Computed values

When a Pnma TiSi(001)/P6_3mc MgTe(11-20) junction is calculated with r2SCAN+rVV10, the closest atomic contact across the interface is 2.57 angstrom and the interface dipole potential step ΔV is -0.320 eV.
We ran r2SCAN+rVV10 on a Fm-3m LiF(100)/P-4m2 AlGaAs2(001) [zincblende (100)] junction and found that its work of separation is 0.347 J m-2, its closest atomic contact across the interface is 2.20 angstrom and its interface dipole potential step ΔV is -1.58 eV.
We ran derived from HSE06 and from an estimate of the branch point (r2SCAN+rVV10) on Cd3TeS2 in Fdd2 and found that its shifted branch-point energy relative to the valence band maximum is 1.350 eV.
When a β-Ga2O3/β-(AlxIn1−x)2O3 (x = 0.75) heterostructure grown on β-Al0.5In0.5GaO3(010) is calculated with a dielectric-dependent hybrid+SOC (remark: this method failed a lab check: barrier for holes), the valence band offset (β-Ga2O3 relative to β-Al1.5In0.5O3) is 0.278 eV.
When a P-3m1 CaI2(0001)/R-3m CdCl2(0001) junction is calculated with r2SCAN+rVV10, the work of separation is 0.149 J m-2, the closest atomic contact across the interface is 3.72 angstrom and the interface dipole potential step ΔV is -0.0135 eV.
When FeB in I41/amd is calculated with r²SCAN, the net magnetic moment μ is 1.06 μB/atom. Experimentally, FeB (Pnma) has a saturation moment per atom of 0.56 μB (extrapolated to 0 K).
When InAs(001) contacted by NbSi2 is calculated with r²SCAN, the specific interfacial energy is 1.26 J m-2.
We ran r²SCAN on a (110)-oriented ZrOsB surface in I4_1md (remark: perhaps lowered by a distortion) and found that its γ_surf is 1.57 J m-2.
When a (111)-oriented Th6In2O surface in Fm-3m is calculated with r²SCAN, the γ_surf is 0.89 J m-2.
When a P4/nmm CaHI(001)/F-43m CdTe(100) junction is calculated with r2SCAN+rVV10, the work of separation is 0.178 J m-2, the closest atomic contact across the interface is 3.42 angstrom and the interface dipole potential step ΔV is -0.281 eV.
We ran r²SCAN on MgV3O4 in C2/m and found that its net magnetic moment μ is 0.00 μB/atom.
When an I4/mmm In(101)/Pm-3m CsPbCl3(110) junction, lattice match 3 is calculated with r2SCAN+rVV10, the closest atomic contact across the interface is 2.84 angstrom and the interface dipole potential step ΔV is 0.000723 eV.
We ran r2SCAN with hybrid band edges on a-Lu0.6P0.4O1.16N0.5/4H-SiC (remark: a learned potential made the glass) and found that its valence band offset (4H-SiC relative to Lu0.6P0.4O1.16N0.5) is 1.05 eV.
When a Fd-3m ZnAl2O4(100)/Fd-3m ZnGa2O4(100) junction, lattice match 2 is calculated with r2SCAN+rVV10, the closest atomic contact across the interface is 1.89 angstrom.
When an I4/mmm Bi2O2Te(101)/Fm-3m NaCl(100) junction is calculated with r2SCAN+rVV10, the work of separation is 0.298 J m-2, the closest atomic contact across the interface is 2.47 angstrom and the interface dipole potential step ΔV is -0.0346 eV.
When a P4_2/mnm TaO2(100)/F-43m AlSb(111)A junction, lattice match 2 is calculated with r2SCAN+rVV10, the closest atomic contact across the interface is 1.77 angstrom and the interface dipole potential step ΔV is -0.290 eV.